Computed values

DFT-PBEsol gives cubic ordered BaZr0.5Ti0.5O3 (Fm-3m) (remark: doubtful: it includes the strain energy of another functional's geometry) an energy relative to the P4/mmm structure of -18.48 meV/atom.

PW91 gives rhombohedral TiW intermetallic (R-3m) (remark: doubtful: it includes the strain energy of another functional's geometry) an energy relative to the P4/mmm structure of 112.6 meV/atom.

LAK predicts that CdCoO3 (P4/mmm) (started as P4/mbm) (remark: doubtful: it includes the strain energy of another functional's geometry) has an energy relative to the P4/mmm structure of 0.44 meV/atom.

DFT-PBE predicts that HfZrO4 (I41/a) has an energy relative to the P4/mmm structure of -30.91 meV/atom.

AM05 gives cubic RuIr intermetallic (Pm-3m) (remark: doubtful: it includes the strain energy of another functional's geometry) an energy relative to the P4/mmm structure of 693.6 meV/atom.

DFT-PBEsol gives Sr2ZrTiO6 (I4/m) an energy relative to the P4/mmm structure of -37.84 meV/atom.

rigid-ion Morse (force field) predicts that trigonal ordered Mg0.5Zn0.5O (P3m1) has an energy relative to the P4/mmm structure of 93.57 meV/atom.

DFT-PBEsol gives cubic AlAg intermetallic (Pm-3m) (remark: doubtful) an energy relative to the P4/mmm structure of 34.14 meV/atom.

DFT-PBE gives KLaSn2O6 (P4/mmm) (started as Cm) (remark: doubtful: it includes the strain energy of another functional's geometry) an energy relative to the P4/mmm structure of -0.03 meV/atom.

PBE+D2 gives CuIn (P4/mmm) (started as Cmmm) (remark: doubtful: it includes the strain energy of another functional's geometry) an energy relative to the P4/mmm structure of 2.74 meV/atom.

DFT-PBEsol predicts that NaBiTe2 (R-3m) has an energy relative to the P4/mmm structure of -116.5 meV/atom.

DFT (LDA) gives NiAg (R-3m) (remark: doubtful: it includes the strain energy of another functional's geometry) an energy relative to the P4/mmm structure of -3.80 meV/atom.

TPSS predicts that rhombohedral TaRu intermetallic (R-3m) (remark: doubtful: it includes the strain energy of another functional's geometry) has an energy relative to the P4/mmm structure of 317.4 meV/atom.

DFT-PBEsol gives cubic AuIn intermetallic (Pm-3m) (remark: doubtful: it includes the strain energy of another functional's geometry) an energy relative to the P4/mmm structure of -4.91 meV/atom.

SevenNet-l3i5 (machine-learned potential) predicts that rhombohedral ordered Cd0.5Hg0.5Se (R3m) has an energy relative to the P4/mmm structure of -153.7 meV/atom.

DFT-PBEsol predicts that tetragonal Ce3ZrO8 (cerium zirconium oxide) (P4/mmm) (initially P-4m2) has an energy relative to the P4/mmm structure of 0.00 meV/atom.

MACE-MPA-0 (machine-learned potential) gives tetragonal Sr2PbNbO6 (strontium lead niobium oxide) (I4/m) an energy relative to the P4/mmm structure of -120.3 meV/atom.

DFT-PBE gives tetragonal AgZn intermetallic (P4/mmm) (initial space group Cmmm) (remark: doubtful: it includes the strain energy of another functional's geometry) an energy relative to the P4/mmm structure of 0.67 meV/atom.

revTPSS predicts that Ca2ZrTiO6 (P4mm) (remark: doubtful: it includes the strain energy of another functional's geometry) has an energy relative to the P4/mmm structure of -45.45 meV/atom.

DFT (LDA) gives cubic Sr2SnTiO6 (strontium tin titanium oxide) (Fm-3m) (remark: doubtful: it includes the strain energy of another functional's geometry) an energy relative to the P4/mmm structure of -9.77 meV/atom.